At the DFT-r2SCAN level, N_O in a-InGaZnO4 (O site, original bond lengths Zn–O 1.97 Å, Ga–O 2.01 Å, In–O 2.11 and 2.54 Å) (remark: a learned potential made the glass; not checked against measurements, and a related check on crystals missed; a single hole may be bound too weakly; one site in one model) shows a transition level below conduction band (+1/0) of 0.89 eV, a transition level below conduction band (0/-1) of 0.45 eV, a transition level above valence band (+1/0) of 0.47 eV and a transition level above valence band (0/-1) of 0.91 eV.
At the DFT-HSE06 level, V_O in a-In-Ga-Zn-O (In:Ga:Zn = 2:1:1) (sample average) (remark: a learned potential made the glass; not checked against measurements; the RPA puts such levels lower in energy) shows a transition level below conduction band (+2/0, between each charge's most stable site) of -0.27 eV.
At the HSE06 (relaxed in HSE06) level, interstitial O in amorphous In-Ga-Zn oxide (In:Ga:Zn = 1:3:2) (at a site where it rests at charge 0 as a peroxide ion, with O bonded to Ga at 1.88 Å, Zn at 2.08 Å, and O bonded to Ga at 1.84 Å) (remark: a learned potential made the glass; not checked against measurements, and a related check on crystals missed; one site in one model) shows a transition level below conduction band (0/-1) of 1.11 eV, a transition level below conduction band (-1/-2) of 1.55 eV, a transition level above valence band (0/-2) of 1.55 eV, a transition level above valence band (0/-1) of 1.77 eV and a transition level above valence band (-1/-2) of 1.33 eV.
At the DFT-HSE06 level, interstitial O in a non-crystalline In-Ga-Zn mixed oxide (In:Ga:Zn = 4:1:1 by moles of metal) (peroxide configuration when the defect charge is 0, one O coordinated to In at 2.21 and 2.24 Å, the other to In at 2.16, 2.19 and 2.36 Å) (remark: a learned potential made the glass; not checked against measurements, and a related check on crystals missed; the RPA puts such levels lower in energy; one site in one model) shows a transition level below conduction band (0/-2) of 0.64 eV.
According to DFT-r2SCAN, interstitial O in amorphous In-Ga-Zn oxide (In:Ga:Zn = 10:1:1) (at a site where it rests at charge 0 as a peroxide ion, with O bonded to In at 2.28 Å, In at 2.28 Å, and O bonded to Ga at 1.92 Å, In at 2.23 Å, In at 2.60 Å) (remark: a learned potential made the glass; not checked against measurements, and a related check on crystals missed; the RPA puts such levels lower in energy; one site in one model; includes a lasting rearrangement of the glass) has a transition level below conduction band (0/-2) of 0.47 eV.
According to DD-PBE0, one N atom replacing one O atom in amorphous In-Ga-Zn oxide (In:Ga:Zn atomic ratio 1:2:1) (where the host O atom was bonded to Ga at 1.95 and 1.98 Å, to Zn at 2.03 Å and to In at 2.16 Å) (remark: a learned potential made the glass; not checked against measurements, and a related check on crystals missed; one site in one model) has a transition level below conduction band (+1/-1) of 1.45 eV and a transition level above valence band (+1/-1) of 2.43 eV.
At the DFT-HSE06 level, Ga_B–V_N complex in free-standing monolayer h-BN (remark: the conduction band edge is a weakly bound state; such values missed their lab check) shows a transition level below conduction band (+1/0) of 3.89 eV and a transition level below conduction band (0/-1) of 1.39 eV.
According to DFT-r2SCAN, self-trapped holes (peroxide, charge state +2) in amorphous In-Zn-O (In:Zn = 1:5) (mean of sites at the valence band edge) (remark: a learned potential made the glass; not checked against measurements, and a related check on crystals missed) has a transition level below conduction band (+2/0) of 1.21 eV and a transition level above valence band (+2/0) of -0.29 eV.
At the DFT-r2SCAN level, interstitial H in amorphous In-Ga-Zn oxide (In:Ga:Zn = 1:3:6) (154-atom sample no. 3) (remark: a learned potential made the glass; not checked against measurements; the RPA puts such levels lower in energy) shows a transition level below conduction band (+1/-1, between each charge's most stable site, counting only the hydride at -1) of -0.76 eV and a transition level below conduction band (+1/-1, between each charge's most stable site) of -0.76 eV.
According to HISS, one N atom replacing one O atom in amorphous In-Ga-Zn oxide (In:Ga:Zn atomic ratio 1:1:2) (O site originally coordinated by two Ga at 1.84 and 1.88 Å and one Zn at 1.97 Å) (remark: a learned potential made the glass; not checked against measurements, and a related check on crystals missed; a single hole may be bound too weakly; one site in one model; includes a lasting rearrangement of the glass) has a transition level below conduction band (+1/0) of 0.83 eV and a transition level above valence band (+1/0) of 2.60 eV.
According to DFT-r2SCAN, one Cl atom replacing one O atom in amorphous In-Ga-Zn oxide (In:Ga:Zn atomic ratio 1:4:1) (at the oxygen site whose three bonds to gallium measured 1.83, 1.92 and 2.15 Å before defect formation) (remark: a learned potential made the glass; not checked against measurements; one site in one model; in a larger cell the conduction band may take its electrons; includes a lasting rearrangement of the glass) has a transition level below conduction band (+1/-1) of -0.76 eV.
At the DD-PBE0 level, N on O's site in amorphous Ga2O3 (at an O site originally bonded to Ga at 1.81 Å, Ga at 1.87 Å, Ga at 1.92 Å) (remark: a learned potential made the glass; not checked against measurements, and a related check on crystals missed; one site in one model) shows a transition level below conduction band (+1/-1) of 2.27 eV and a transition level above valence band (+1/-1) of 2.61 eV.
According to DFT-r2SCAN, interstitial O in a non-crystalline In-Ga-Zn mixed oxide (In:Ga:Zn = 5:1:6 by moles of metal) (at a site where it rests at charge 0 as a peroxide ion, with O bonded to Ga at 1.88 Å, In at 2.37 Å, and O bonded to Zn at 2.01 Å, Zn at 2.12 Å, In at 2.36 Å) (remark: a learned potential made the glass; not checked against measurements, and a related check on crystals missed; a single hole may be bound too weakly; one site in one model; includes a lasting rearrangement of the glass) has a transition level below conduction band (0/-1) of 1.02 eV, a transition level below conduction band (-1/-2) of 0.51 eV, a transition level above valence band (0/-1) of 0.09 eV and a transition level above valence band (-1/-2) of 0.60 eV.
At the DFT-r2SCAN level, amorphous indium zinc oxide (In:Zn = 5:1 in atomic ratio) with interstitial oxygen (O_a–O_b peroxo species when q = 0, r(O_a–In) = 2.11, 2.27 Å, r(O_b–Zn) = 2.15 Å, r(O_b–In) = 2.23, 2.23 Å) (remark: a learned potential made the glass; not checked against measurements, and a related check on crystals missed; the RPA puts such levels lower in energy; one site in one model) shows a transition level below conduction band (0/-2) of 0.25 eV.
At the DFT-r2SCAN level, substitutional N on the O site in amorphous In-Ga-O (In:Ga = 3:1) (O site with d(O–Ga) = 1.95 Å and d(O–In) = 2.14, 2.26, 2.45 Å in the defect-free cell) (remark: a learned potential made the glass; not checked against measurements, and a related check on crystals missed; the RPA puts such levels lower in energy; one site in one model) shows a transition level below conduction band (+1/-1) of 0.49 eV.
At the DFT-r2SCAN level, oxygen vacancy in amorphous Ga–Zn–O (Ga:Zn = 2:1) (structure 8, 168 atoms per cell) (remark: a learned potential made the glass; not checked against measurements; the RPA puts such levels lower in energy; corrected for the glass's own relaxation) shows a transition level below conduction band (+2/0, between each charge's most stable site) of 0.22 eV.